First-principles data

A neutral Si_i center in Sn4Ge3Si5 in Pm, no. 6 (24-site supercell) was studied in HISS, where its calculated widest gap near the Fermi level equals 0.207 eV and its calculated gap between filled and empty levels equals 0.207 eV.

Within HSE, Mg2Au3Bi in P4/mmm, no. 123 is found to have a density of states within about 0.2 eV of the Fermi level of 0.321 states/eV per atom.